Computed values

We ran r2SCAN+rVV10 on the etch step (*Si)2SiF2 + Cl2(g) → (*Si)SiClF2 + *SiCl (Cl2 breaking the Si-Si back bond; once the site has reacted with 1 F2) on (2×1)-reconstructed Si(100) surface with each dimer atom capped by a single F (1.18 nm² cell) and found that its Si-Cl distance at the transition state (a bond that the reaction forms, shorter of two) is 2.65 Å, its Si-Cl distance at the transition state (a bond that the reaction forms, longer of two) is 4.02 Å, its Cl-Cl distance at the transition state (a bond that the reaction breaks) is 2.24 Å and its Si-Si distance at the transition state (a bond that the reaction breaks) is 2.71 Å.